First-principles data

Compound, Space group, Case, Method, Remark, Formation energy in BEEF-vdW [eV per atom], Spread of the formation energy over BEEF-vdW's ensemble [eV per atom], Spread of the energy above the mixture of its competing phases [meV per atom], Share of the ensemble in which it lies below the mixture of its competing phases [%]
SrSc34O5N30, I4/m, compare: mixture, BEEF-vdW, -, -2.050, 0.264, 3, 0.00
Bi2S, P-3m1, compare: mixture, BEEF-vdW, relaxed again to a c axis 7% longer than its try's, -0.173, 0.059, 19, 2